Simulation summary

According to DFT-r2SCAN, Zr2Mg2Sc (No. 139) has a Sc 3d electron count per atom (filled states) of 1.8, a mean energy of the filled scandium 3d states measured from the Fermi level of -0.94 eV, a Zr 4d electron count per atom (filled states) of 3.4 and a mean energy of the filled zirconium 4d states measured from the Fermi level of -1.10 eV.
At the DFT-HSE06 level, RaSr2P2O8 (No. 166) shows a computed lowest direct bandgap of 7.31 eV, a bandgap calculated with spin–orbit coupling (SOC) of 6.96 eV and a computed smallest direct gap including spin–orbit coupling (SOC) of 7.31 eV.
At the r2SCAN+rVV10 level, AuS2Br2 (No. 2) shows a ΔE_hull of 1 meV per atom, a cohesive energy per atom of 2.69 eV per atom, a density of 5.09 g/cm^3 and a spin-orbit-corrected formation energy per atom of -0.107 eV per atom.
According to DFT-r2SCAN, AcSrB12 (No. 225) has a Vzz(Sr) of 0.00 ×10²¹ V/m², a Vzz(Ac) of 0.00 ×10²¹ V/m², a Vzz(B) of -1.00 ×10²¹ V/m², a ηQ(B) of 0.10, an unsigned quadrupole coupling constant (QCC) of B of 0.986 MHz and a highest zero-field quadrupole resonance frequency of the B nuclei of 0.494 MHz.
At the r2SCAN + SOC level, VTlCs2F6 (No. 166) shows a V orbital magnetic moment (spin quantization axis along c) of -0.030 μB and a V orbital magnetic moment (spin quantization axis along a) of -0.042 μB.
At the r2SCAN+U level, PuY2CeO8 (No. 47) shows a formation energy from the elements of -3.48 eV per atom.
According to DFT-r2SCAN, Zr4PN2 (No. 63) has a hyperbolic bandwidth of 0.00 eV and an average interband dielectric loss factor ε″ over the 800–2500 nm band of 39.
According to DFT-r2SCAN, La3Ni2Pt2Ge4 (Immm) has an interband contribution to ε2 at 3 eV of 12 and an interband contribution to ε2 at 5 eV of 9.0.
According to DFT-r2SCAN, MnSrAsF (No. 129) has a bandgap pressure coefficient αP of -21.9 meV/GPa, a computed hydrostatic deformation potential of the gap (dE_g/dlnV) of 1.26 eV, a computed slope of the minimum direct gap vs. ln(V/V0) of 1.20 eV, a logarithmic derivative of the magnetic moment with respect to volume of 0.32 and a bulk modulus of elasticity of 57.6 GPa.
At the DFT-r2SCAN level, Au2Ca2Ba (No. 139) shows a N_5d(EF) of Ba in states/(eV·Ba atom) of 0.74, a N_3d(EF) of Ca in states/(eV·Ca atom) of 0.43 and a N_5d(EF) of Au in states/(eV·Au atom) of 0.045.
According to r2SCAN + SOC, C6H6CdCl2N4 (No. 14) has a SOC-induced valence-band spin splitting of 0.00 meV, a k-linear spin-splitting coefficient of the valence band of 0.00 eV Å, a conduction-band spin splitting Δc of 0.00 meV and a spin-splitting strength α in the conduction band of 0.00 eV Å.
At the DFT-HSE06 level, InAg2BS4 (No. 82) shows a computed lowest direct bandgap of 2.39 eV and a bandgap calculated with spin–orbit coupling (SOC) of 2.14 eV.
At the DFT-r2SCAN level, ZnIrTi2 (No. 63) shows a Ti–Zn nearest-neighbor distance of 2.67 Å and a Ti–Ir nearest-neighbor distance of 2.69 Å.
At the DFT-r2SCAN level, marcasite-type ruthenium dinitride shows an optical dielectric constant (real part, 633 nm) of -2.2 and an imaginary relative permittivity (2nk) at 633 nm of 28.
According to r2SCAN+rVV10, YGdCs2Te4 (No. 164) has a VB1–VB2 splitting in the spin channel of the VBM of 0.00 eV.
At the DFT-r2SCAN level, CuBa2TeO6 (No. 2) shows an absolute value of the spin moment μS at the Cu site (SOC included) of 0.64 μB.